Within r2SCAN meta-GGA, cadmium zinc telluride (Cd2ZnTe3) (space group Imm2) (temperature: 300, grain: 50) is found to have a lattice thermal conductivity κ_L in the c direction at 300 K from the phonon BTE with the r2SCAN functional of 4.92 W/(m K) and a ratio of polycrystalline to single-crystal lattice thermal conductivity for 50 nm grains at 300 K in r2SCAN of 37.4 %.
Within r2SCAN meta-GGA, the (10-1) face of barium yttrium fluoride (Ba2YF7) (space group C2/c) is found to have a surface energy σ of 0.47 J/m².
The (150) face of LaAg4Ga2 intermetallic (space group Cmmm) was studied in DFT (PBEsol), where its surface energy σ equals 1.07 J/m².
FeCo4Ni4 intermetallic (space group I4/mmm) was studied in r2SCAN meta-GGA, where its largest local moment equals 2.97 Bohr magnetons, its magnetization equals 1.54 T, its magnitude of the spin polarisation P at the Fermi energy equals 73 % and its E(lowest non-FM order) − E(FM) equals 123 meV per magnetic atom.
Within r2SCAN meta-GGA, Fe2MoAl (space group Fm-3m) is found to have a modulus of rigidity of 93 GPa and a modulus of elasticity of 234 GPa.
Within r2SCAN meta-GGA, Tb2RhAl3 intermetallic (space group P63/mmc) is found to have a crystal density of 7.24 g/cm^3, a ΔE vs. competing phases of -3 meV atom⁻¹ and an electronic DOS g(E_F) of 0.60 per eV per atom.
YAuIn2 intermetallic (space group I4/mmm) was studied in r2SCAN meta-GGA, where its heat of formation equals -0.65 eV atom⁻¹.
hafnium iron germanide (Hf4Fe4Ge7) (space group I4/mmm) was studied in r2SCAN meta-GGA, where its largest local moment equals 2.24 Bohr magnetons, its magnetization equals 0.00 T, its magnitude of the spin polarisation P at the Fermi energy equals 0.00 % and its E(lowest non-FM order) − E(FM) equals -53 meV per magnetic atom.